Task: estimate the r²SCAN+rVV10+SOC result for orthorhombic ordered PbSe0.6Te0.4 in Immm, no. 71 (remark: doubtful: it includes the strain energy of another functional's geometry).
Answer: ΔHf -0.48 eV atom⁻¹

Task: estimate the PET-OMAD-S (machine-learned potential) result for orthorhombic Cu2TaNb3Sb6 in Fmm2, no. 42.
Answer: ΔHf -0.22 eV atom⁻¹